[r2SCAN meta-GGA] Ti2Co3Sn in P-3m1: logarithmic volume derivative of the magnetic moment = 1.70, bulk modulus under hydrostatic loading = 168 GPa